Ti4Ru2NiAl9 (P4mm), neutral Ru vacancy (site 1 of 2), 32-atom cell
functional: DFT (r2SCAN)
DOS near EF (about ±0.4 eV): 0.642 states/eV per atom

Nb4Ru4CN3 (I4mm)
functional: DFT (r2SCAN)
formation enthalpy: -0.6 eV per atom